formula  symmetry  case  method  remark  result
CaV2O6 (calcium metavanadate)  C2/c  -  DFT-r2SCAN  -  mean electron effective mass 2.52 m_e
Rb2Co2NiS4  Fmmm  Fe_{Ni}, 1 in 4  r2SCANh  -  net spin moment of the cell 10 μB
YI3 (yttrium(III) iodide)  R-3  two-dimensional (2D) nanosheet, 2 layers  HSE12s  -  ionization energy 7.32 eV
(001) EuIn2Ir4Ge4 surface  I-42m  8.7 Å film  DFT-HSE06  doubtful: it includes the strain energy of another functional's geometry  surface energy 1.88 J/m2
MgCrGaS4  Imma  Ga_{Cr}^×, 28-atom cell  PBEsol+DMFT  -  largest lasting moment of a d shell in the paramagnet 3.139 μB; largest instantaneous moment of a d shell 3.344 μB
SrZnO2  Pnma  (100) surface, 5.8 Å film  PET-MAD-S 1.6 (machine-learned potential)  doubtful: the cells may differ in a second way, such as a distortion that only some of them made, so their differences needn't come from the stated change  surface energy 1.19 J/m2
Hf2Zr2NbS10  P-3m1  v_{Hf}^×, 45-atom cell  HSE06+D3(BJ)  doubtful: the cells may differ in a second way, such as a distortion that only some of them made, so their differences needn't come from the stated change  density of states within about 0.4 eV of the Fermi level 0.051 states/eV per atom
rock-salt scandium monoselenide  -  -  DFT-r2SCAN  -  density of states within about 0.4 eV of the Fermi level 0.620 states/eV per atom